Computed values

[AM05] D019 Fe3Sn, spins alternating (0001) planes (remark: doubtful: it includes the strain energy of another functional's geometry): total energy with respect to the ferromagnetically initialised solution = 167.1 meV per Fe atom